crystal, symmetry, system, functional, result, lab value
CoPt3Ni3 (010) surface, "Imm2, orthorhombic", d_slab = 3.6 Å, PBEsol+DMFT, largest paramagnetic-state d-shell local moment at long times 1.828 Bohr magnetons; maximum short-time (τ = 0) d-shell moment 1.959 Bohr magnetons, -
chalcopyrite CdSnP2, I-42d, -, SCAN, calculated largest energy gap near the Fermi level 0.677 eV; calculated electronic gap between occupied and empty levels 0.677 eV, "band gap = 1.17 eV (chalcopyrite, direct, lowest interband transition A)"